Formula	Symmetry	System	experiment	Theory	Remark	Result
W₂Rh₃Zn	P4/mmm	-	-	optB86b-vdW	-	density of states within about 0.2 eV of the Fermi level 0.527 states/eV per atom
V₃PtN	Pm3̄m	-	-	DFT-LDA	-	density of states within about 0.2 eV of the Fermi level 0.938 states/eV per atom
Sn₅C	P3m1	-	-	DFT (r2SCAN)	-	density of states within about 0.2 eV of the Fermi level 0.238 states/eV per atom
W₂P₃	P6̄m2	-	-	HSE12s	-	density of states within about 0.2 eV of the Fermi level 0.178 states/eV per atom; shear modulus (Hill average) 113.8 GPa; Young's modulus (Hill average) 289.3 GPa; elastic constant C11 311.1 GPa; elastic constant C12 96.41 GPa; elastic constant C13 164.0 GPa
Nb2GeSn	R-3m	on the lattice of Pb2GeSn	-	TM	-	density of states within about 0.2 eV of the Fermi level 1.166 states/eV per atom
NbW₂RuC₄	Cmm2	-	-	hybrid DFT (HSE06)	-	density of states within about 0.2 eV of the Fermi level 0.170 states/eV per atom
BaCuBi	P6̄m2	-	-	AM05	-	density of states within about 0.2 eV of the Fermi level 0.230 states/eV per atom; mean Fermi velocity 2.152 10⁵ m/s
Ti₂ZnGa	I4/mmm	-	-	hybrid DFT (HSE06)	-	density of states within about 0.2 eV of the Fermi level 0.611 states/eV per atom; mean Fermi velocity 3.993 10⁵ m/s; shear modulus (Hill average) 52.09 GPa; Young's modulus (Hill average) 136.9 GPa; elastic constant C11 198.2 GPa; elastic constant C12 69.52 GPa
Mn₂Co₃Al	Cmmm	-	-	HISS	doubtful: the cell isn't fully relaxed	density of states within about 0.2 eV of the Fermi level 0.273 states/eV per atom; spin polarisation near the Fermi level -8.49 %; largest spin moment on one atom 4.239 μB
ScZrZn₆	P6̄m2	using the YZrZn₆ cell parameters	-	HISS+SOC	-	density of states within about 0.2 eV of the Fermi level 0.372 states/eV per atom
MnSe₂	P6₃/mmc	using the VSe₂ cell parameters	unstrained MnSe2 (cubic, Pa-3): ordered moment = 5 μB (for Mn, 4.2 K)	hybrid DFT (HSE06)	-	density of states within about 0.2 eV of the Fermi level 0.263 states/eV per atom; spin polarisation near the Fermi level 100 %; largest spin moment on one atom 3.777 μB
anti-rutile Ti₂N	-	[110] axis strained uniaxially by -1.5%	-	hybrid DFT (HSE06)	-	density of states within about 0.2 eV of the Fermi level 0.346 states/eV per atom; energy relative to the unstrained cell 3.452 meV/atom; uniaxial stress, positive in tension -6.304 GPa
FeNi₄	Immm	-	-	SCAN	-	density of states within about 0.2 eV of the Fermi level 0.870 states/eV per atom; spin polarisation near the Fermi level -67.25 %; largest spin moment on one atom 3.010 μB
V₅RuSi₂	P4̄m2	using the V₅RuGe₂ cell parameters	-	hybrid DFT (HSE06)	-	density of states within about 0.2 eV of the Fermi level 0.369 states/eV per atom
B20 NiSi	P2₁3	(001)-plane biaxial strain: -3%, cell clamped out of plane	-	LDA (VWN)	-	density of states within about 0.2 eV of the Fermi level 0.298 states/eV per atom
AlZn₃	Pm3̄m	using the AlPd₃ cell parameters	-	rMS-RPBEl	-	density of states within about 0.2 eV of the Fermi level 0.287 states/eV per atom; mean Fermi velocity 13.66 10⁵ m/s